Computed values

SevenNet-l3i5 (machine-learned potential) run on In2CN2O2 (P-3m1, no. 164) finished: min. optical phonon freq. at Γ (imag. as negative) = 80.85 1/cm